First-principles data

polar orthorhombic (Pca21) Hf0.5Zr0.5O2 with La on 6.25% of the cation sites and compensating vacancies on 1.56% of the O sites (film constrained in plane to the (001) net of the polar phase, biaxially strained by -1%, own lowest-energy orientation, alloy modeled by one Hf15Zr15La2O63 SQS) was studied in r2SCAN+rVV10, where its average effective coordination number of O equals 3.3 and its average bond length lav of O equals 2.134 angstrom. Within r2SCAN meta-GGA, an O atom (bonded to 1 In and 2 Ga; 2.93 Å from the defect) at an O vacancy holding two H (charge +2; as one H on metal and a hydroxyl; the missing O was bonded to 2 In and 2 Zn; nearest metals In at 2.2 Å, In at 2.6 Å, Zn at 2.7 Å, Zn at 3.0 Å and In at 3.8 Å) in amorphous In-Ga-Zn oxide (In:Ga:Zn = 2:1:2) (remark: such values missed their lab check; a learned potential made the glass; the structure isn't a minimum in HSE06) is found to have a ¹⁷O NMR quadrupolar coupling parameter C_Q of 3.11 MHz and an electric-field-gradient (EFG) asymmetry η of 0.87. Within r2SCAN-D4//ωB97X-D3(BJ), the exchange reaction SiCl(CH3)3(g) + Si2H6(g) → SiH(CH3)3(g) + SiH3SiH2Cl(g) (remark: not checked against measurements) is found to have a ΔH‡(298 K) relative to separated reactants on the singlet surface of 178.0 kJ/mol. Within r2SCAN+rVV10, Ru(EtCp)2 adsorbed on hydroxylated monoclinic HfO2(-111), with 2.3 terminal OH and 2.3 bridging OH per nm² (molecular adsorption, coverage 0.76 nm⁻²) is found to have a surface distortion energy of 0.08 eV, an E_def(adsorbate) of 0.10 eV, an interaction energy of the deformed adsorbate and surface of -1.30 eV and a nonlocal correlation contribution to the adsorption energy (dispersion) of -0.72 eV. P_i in tetragonal Al2Cu (I4/mcm, tetragonal) was studied in LAK + defect scattering theory (remark: not checked against measurements), where its average residual resistivity per at.% over crystal directions, dilute limit equals 10.6 μΩ cm per at.%. the surface reaction CH2CH2OH_ads → CH2CHOH_ads + H_ads on single-crystal Rh(111) was studied in RPBE//rev-vdW-DF2, where its Ea from the adsorbed reactant equals 0.70 eV. A C atom (bonded to 3 H and O) of intact adsorbed MeOH on dehydrated amorphous SiO2 with strained, exposed Si sites and 1.4 free OH/nm² (surface coverage 0.69 nm⁻²) was studied in PBEsol ΔSCF on r2SCAN+rVV10 geometries (remark: not checked against measurements; one small patch, and a learned potential made the glass; the surface is metastable, as it has a lower form), where its C 1s XPS chemical shift from C bound to 3 H and one O in gaseous methanol equals 1.13 eV. Within rev-vdW-DF2, solid Ru(C5Me5)(C5H7N2) (C5H7N2 has SMILES Cc1cc(C)[n-]n1) (crystallizing as discrete molecules in P212121, with Z = 4 for the primitive cell) is found to have an average Ru-N bond distance of 2.183 angstrom, an average Ru-C bond distance of 2.176 angstrom, a shortest intermolecular N···H distance of 2.58 angstrom, a shortest intermolecular C···H distance of 2.80 angstrom and a shortest intermolecular H···H distance of 2.30 angstrom. Within ωB97X-D3(BJ), the exit-channel complex of the gas-phase TiI4 + Al(CH3)3 → Ti(CH3)I3 + Al(CH3)2I ligand exchange (S = 0) is found to have an entropy relative to the separated reactants at 298 K and 1 bar of -157.8 J/(mol K), an I–Al bond length (additional bond between the reactants) of 2.63 angstrom, an I-Al Mayer bond order (extra bond between the reactants) of 0.61 and a net charge of the first reactant fragment from Hirshfeld population analysis of 0.07 e. Within a collision-limit estimate on r2SCAN-D4//PBE0-D3(BJ), the gas-phase reaction [InCl2(NEtMe)]2 → 2 InCl2(NEtMe) (remark: not checked against measurements) is found to have a maximum possible log10 k∞ at 200 °C, k∞ in s⁻¹ of -5.9, a maximum possible log10 k∞ at 300 °C, k∞ in s⁻¹ of -1.2 and a maximum possible log10 k∞ at 400 °C, k∞ in s⁻¹ of 2.0. Within ωB97M-V//r2SCAN+rVV10, the etch reaction MgCl2(s) + DME(g) → MgCl2(DME)(g) (DME = 1,2-dimethoxyethane) of MgCl2 in its bulk form (R-3m) (remark: only r2SCAN+rVV10 has a lab check's verdict) is found to have an energy of the overall reaction per atom removed of 0.82 eV. Within DFT (PBEsol), hexagonal BRh (P63/mmc, hexagonal) (remark: not checked against measurements) is found to have an areal ballistic conductance for transport normal to the (0001) plane of 0.506 ×10¹⁵ S/m², an areal ballistic conductance for transport normal to the (10-10) plane of 0.357 ×10¹⁵ S/m², an areal ballistic conductance for transport normal to the (11-20) plane of 0.363 ×10¹⁵ S/m², an areal ballistic conductance for transport normal to the (10-11) plane of 0.434 ×10¹⁵ S/m² and an average Sharvin conductance per unit area over all plane orientations of 0.424 ×10¹⁵ S/m². Si–O bond cleavage in Si(OH)3-OSn(OH)3 (tin silicate cluster model) by H3PO4 in aqueous solution (3 additional explicit water molecules, 1 M etchant, associative pathway, not the lowest path found) was studied in r2SCAN-D4/SMD//B3LYP-D4 (remark: this method missed its lab check; the metal has fewer neighbors than in many solids, so may react far more easily than its film; the metal may hold too few waters; forms with a further bridge, which can be much lower, were left out), where its ΔG‡ at 25 °C (maximum rise in G from the reactants or any prior minimum) equals 54.4 kJ/mol. Within DFT-LDA, Lu-doped wurtzite AlN with Lu on 4.17% of cation sites (stress-free, single Al46Lu2N48 special quasirandom structure, collective polarization reversal through the hexagonal-BN-like intermediate) (remark: the same calculation in r2SCAN+rVV10 missed its lab check; real films switch at far lower fields) is found to have an ideal coercive field from the steepest point of the switching energy profile, forward of 26.3 MV/cm and a backward-switching intrinsic Ec, from the steepest gradient of the energy–polarization path of 26.3 MV/cm. an α-PbO2-type (TiO2)_8 cell with 2 × La_Ti and 1 × V_O (lowest-energy configuration found, zero stress) was studied in HSE06 on r2SCAN+rVV10 geometries (remark: the same calculation in r2SCAN+rVV10 missed its lab check; the rutile cell is probably only metastable; the rutile cell is partly reconstructed; the α-PbO2-type cell is probably only metastable; the α-PbO2-type cell is partly reconstructed; these methods wrongly put other TiO2 phases below rutile; the α-PbO2-type cell's phonons weren't tested), where its E − E_rutile equals -101.2 meV per formula unit. the Sr + Pt system (two neutral atoms in free space) (lowest electronic state found, unrestricted calculation) was studied in scalar-relativistic r2SCAN, where its ⟨S²⟩(R = 0.8 Å) equals 0.01, its ⟨S²⟩(R = 0.9 Å) equals 0.00, its ⟨S²⟩(R = 1 Å) equals 0.00, its ⟨S²⟩(R = 1.1 Å) equals 0.00, its ⟨S²⟩(R = 1.2 Å) equals 0.00 and its ⟨S²⟩(R = 1.3 Å) equals 0.00. Rh_Al in cubic Al3Sc (Pm-3m, cubic) was studied in PBEsol + defect scattering theory (remark: not checked against measurements), where its residual resistivity per atomic percent in the dilute limit equals 19.7 μΩ cm per at.%. hexagonal N4Si3 (P63/m, hexagonal) (β-Si3N4 prototype, stretched along [10-10] with all other strains free to relax) was studied in r2SCAN meta-GGA, where its true stress in tension at 15% strain equals 51.0 GPa, its true stress in tension at 17.5% strain equals 57.3 GPa, its true stress in tension at 20% strain equals 61.7 GPa, its true stress in tension at 21.2% strain equals 62.7 GPa, its true stress in tension at 21.6% strain equals 62.8 GPa and its true stress in tension at 21.9% strain equals 62.7 GPa. Within r2SCAN meta-GGA, Cl migration by the interstitial mechanism in Ru (P63/mmc) (remark: not checked against measurements; the small cell strains the interstitial, raising its energy; the small cell strains the saddle, raising its energy) is found to have an activation barrier for 3D migration neglecting zero-point vibrational energy of 0.89 eV and a migration energy for three-dimensional diffusion including zero-point energy of 0.88 eV. one Na atom on free-standing monolayer 1T-HfS2 with two S vacancies, one in each face and as close as they can be (at the transition state for passing through) was studied in r2SCAN+rVV10 (remark: the spin state depends on the k-mesh), where its local magnetic moment on the Na atom from Hirshfeld partitioning equals 0.00 Bohr magnetons and its spin moment of the whole cell (N↑ − N↓) equals 1 Bohr magnetons. trifluoroacetylacetone (enol) adsorbed on Si(100)-(2×1), with one Cl on each dimer atom (molecular adsorption, coverage 0.85 nm⁻²) was studied in RPBE-D3//r2SCAN+rVV10 (remark: not checked against measurements), where its E_slab+ads − E_slab − E_ads,free equals -0.33 eV. Within r2SCAN+rVV10, polar orthorhombic (Pca21) ZrO2 with Ba on 3.12% of the cation sites and compensating vacancies on 1.56% of the O sites ((001) thin film under -2% biaxial strain, one quasirandom Zr31BaO63 supercell) is found to have a mean Born effective charge on Ba atoms of 2.88 e, a mean Born effective charge on Zr atoms of 5.36 e and a mean Born effective charge on O atoms of -2.68 e. the Y + In system (two neutral atoms in free space) (lowest state found, impact parameter b = 0, vs. Ecm) was studied in scalar-relativistic CCSD(T) (remark: not checked against measurements; less sure, as one determinant describes the pair poorly), where its minimum interatomic separation R_min in a collision at 1 eV equals 2.294 angstrom and its minimum interatomic separation R_min in a collision at 3 eV equals 2.124 angstrom. The step along [010] on the (100) surface of Al (Fm-3m) (unreconstructed, one layer high, from the vicinal (401) surface with terraces 8.0 Å wide, for the Al atom with 11 neighbours within 3.41 Å) was studied in DFT (PBEsol), where its outward relaxation perpendicular to the vicinal surface relative to the bulk-terminated position equals -0.03 angstrom and its average change from bulk in the lengths of bonds to neighboring atoms equals -0.2 %. Within rev-vdW-DF2, the reaction CoCp2* → Co(Cp)* + (Cp)* on Al/Co-terminated CoAl(110) (remark: the saddle has no imaginary mode on a rigid slab; DFT didn't follow the whole path) is found to have a Co-C bond length in the transition state (breaking bond) of 2.02 angstrom, a net Bader charge on the adsorbate in the activated complex of -0.78 e and a change in forward activation energy on including zero-point energy of -0.02 eV. Within RPBE, H solute at the Σ17 (530)[001] symmetrical tilt GB in bcc Mo (one impurity atom per 0.87 nm²) (remark: only its sign in r2SCAN was checked against measurements) is found to have a Rice-Wang change in work of separation per solute atom, solute at its most stable site on either fracture surface (negative if embrittling) of -0.59 eV. CH3CH2C adsorbed on Ru/Si-terminated CsCl-type RuSi(110) was studied in rev-vdW-DF2, where its shortest C–Si bond length between adsorbate and surface equals 1.84 angstrom, its shortest C–Ru bond length between adsorbate and surface equals 2.09 angstrom, its longest C-C bond length in the adsorbate equals 1.54 angstrom and its length of the longest C-H bond within the adsorbed species equals 1.11 angstrom. an N dangling bond (backed by two Si) near the interface of Si3N4 on the polar faces of GaN (3.3 Å into the amorphous Si3N4 from interface 1, the Ga face, (0001), of GaN against Si3N4, total charge +1, reaction: N-H + H on an anion → bare N + H2) was studied in HISS (remark: one path at one site in one model; not checked against measurements), where its energy of the initial structure minus the summed energies of a lone neutral dangling bond, a gas-phase H2 molecule and a hole at the GaN VB maximum equals -4.92 eV. Within r2SCAN meta-GGA, a Zn atom (bonded to 4 O; 2.43 Å from the defect) at interstitial H (charge +1; as a hydroxyl; nearest metals Zn at 2.4 Å, In at 2.7 Å, In at 2.9 Å, Zn at 2.9 Å and In at 2.9 Å) in amorphous InGaZnO4 (remark: such values missed their lab check; a learned potential made the glass; includes a lasting rearrangement of the glass) is found to have a ⁶⁷Zn NMR quadrupolar coupling parameter C_Q of 9.9 MHz and an electric-field-gradient (EFG) asymmetry η of 0.61. Within LC-ωPBE, a Ga DB backed by three N atoms near the interface of SiO2 with the polar faces of GaN (0.7 Å into the GaN from interface 1, the Ga face, (0001), of GaN against SiO2, total charge 0, reaction: Ga• + H2 → Ga-H + H) (remark: one path at one site in one model; the released atom ends up bonded, not free; the reactants have a lower arrangement; not checked against measurements) is found to have a total-energy change from initial to final state of -0.07 eV. α-C2La (r2SCAN-relaxed structure) was studied in LAK, where its (ρ₀λ)_a, constant mean free path equals 15.0 ×10⁻¹⁶ Ω m², its resistivity–mean free path product for transport along c, constant-λ approximation equals 9.60 ×10⁻¹⁶ Ω m² and its ρ×λ figure of merit (constant mean free path, from the isotropic average of the conductivity tensor) equals 12.6 ×10⁻¹⁶ Ω m². TiO2 anatase (space group I41/amd, zero stress, ideal anatase axes with a ≤ b) was studied in DFT (PBEsol) (remark: the same calculation in r2SCAN+rVV10 missed its lab check), where its soft TO mode frequency for E ∥ a equals 225 cm⁻¹, its frequency of the soft mode polarized along b equals 225 cm⁻¹, its c-axis soft-mode frequency equals 326 cm⁻¹, its proportion of the ionic dielectric response along a arising from the soft phonon equals 0.82, its proportion of the ionic dielectric response along b arising from the soft phonon equals 0.82 and its soft-mode share of the c-axis lattice permittivity equals 1.